Calculated properties

one Ag adatom on freestanding perfect h-BN monolayer with the in-plane lattice expanded by 2% biaxially (at the relaxed adatom position) was studied in r2SCAN+rVV10, where its Bader charge of Ag equals 0.01 e, its μ_Ag (Hirshfeld) equals 0.84 μ_B, its total magnetic moment equals 1 μ_B and its shortest Ag–B interatomic distance equals 2.69 angstrom.